DFT results

r2SCAN+rVV10 gives Cs3Ag2PdBr9 (P-3m1) an interband contribution to ε_2 at 3 eV of 0.73 and an interband contribution to ε_2 at 5 eV of 1.3.

DFT-r2SCAN predicts that Ba4O3F (Pm-3m) has an interband contribution to ε_2 at 0.5 eV of 3.4, an interband contribution to ε_2 at 0.75 eV of 2.2, an interband contribution to ε_2 at 1 eV of 0.73, an interband contribution to ε_2 at 1.25 eV of 0.69, an interband contribution to ε_2 at 1.5 eV of 0.55 and an interband contribution to ε_2 at 2 eV of 0.11.

DFT-r2SCAN gives tetragonal La2PdPt3Zn4 (#115) an interband contribution to ε_2 at 3 eV of 10 and an interband contribution to ε_2 at 5 eV of 5.5.

DFT-r2SCAN gives monoclinic Ba2ZnSn (#11) an interband contribution to ε_2 at 3 eV of 8.6 and an interband contribution to ε_2 at 5 eV of 4.6.

DFT-r2SCAN gives tetragonal ScTiFe2 (#123) an interband contribution to ε_2 at 0.5 eV of 38, an interband contribution to ε_2 at 0.75 eV of 27, an interband contribution to ε_2 at 1 eV of 21, an interband contribution to ε_2 at 1.25 eV of 18, an interband contribution to ε_2 at 1.5 eV of 19 and an interband contribution to ε_2 at 2 eV of 17.

DFT-r2SCAN predicts that orthorhombic Cu2AsSe2S (#36) has an interband contribution to ε_2 at 3 eV of 6.6 and an interband contribution to ε_2 at 5 eV of 3.8.

DFT-r2SCAN predicts that TaTcSi (P-62m) has an interband contribution to ε_2 at 3 eV of 29 and an interband contribution to ε_2 at 5 eV of 11.

DFT-r2SCAN gives tetragonal Y2NiPd3Ge4 (#115) an interband contribution to ε_2 at 3 eV of 8.8 and an interband contribution to ε_2 at 5 eV of 7.8.

DFT-r2SCAN predicts that CaMg2Zn6 (P6/mmm) has an interband contribution to ε_2 at 0.5 eV of 71, an interband contribution to ε_2 at 0.75 eV of 65, an interband contribution to ε_2 at 1 eV of 47, an interband contribution to ε_2 at 1.25 eV of 46, an interband contribution to ε_2 at 1.5 eV of 40 and an interband contribution to ε_2 at 2 eV of 18.

DFT-r2SCAN predicts that cubic La3AcH8 (#221) has an interband contribution to ε_2 at 3 eV of 2.6 and an interband contribution to ε_2 at 5 eV of 5.6.

r2SCAN+rVV10 gives CaPtBr5 (C2/c) an interband contribution to ε_2 at 3 eV of 3.2 and an interband contribution to ε_2 at 5 eV of 2.9.

DFT-r2SCAN predicts that Sc2Pd2Ga3Ge (Cm) has an interband contribution to ε_2 at 0.5 eV of 45, an interband contribution to ε_2 at 0.75 eV of 30, an interband contribution to ε_2 at 1 eV of 32, an interband contribution to ε_2 at 1.25 eV of 31, an interband contribution to ε_2 at 1.5 eV of 28 and an interband contribution to ε_2 at 2 eV of 22.